Task: estimate the DFT-PBEsol result for the band of the Hf-Cl stretch of Cl bonded to Hf (the higher in wavenumber of 2 such; one mode per cell) at the reacting site after the step Ge-O-H* + HfCl4 → Ge-O-HfCl3* + HCl (earlier: GeCl4 binds at O-H and loses Cl as HCl, then H2O replaces the grafted group's Cl with OH, releasing HCl (three times)) on hydroxylated (101) face of α-cristobalite SiO2 with 4.9 OH nm⁻² present as single silanols (1.6 nm² cell) (remark: not checked against measurements; the product may have lower forms; less sure, as it couples to atoms that were held).
Answer: IR intensity per cell with the field normal to the surface 34 km/mol